r²SCAN run on ZrNb5C5 [#12], dilute Ge solute finished: heat of solution of Ge on C's site = 2.42 eV, heat of solution of Ge on C's site at saturation = 3.56 eV, change of volume by one atom of Ge on C's site = 14.1 Å³